Calculated properties

Crystal  System  Theory  Remark  NQCC C_Q for ¹⁷O [MHz]  Quadrupolar asymmetry
a-InGaZnO4 model prepared by cooling at 3 K/ps  O atom (bonded to 1 In, 1 Ga and 2 Zn at 1.83 to 2.63 Å), pristine, quenched model 8  DFT-r2SCAN  such values missed their lab check; a learned potential made the glass  -4.30  0.35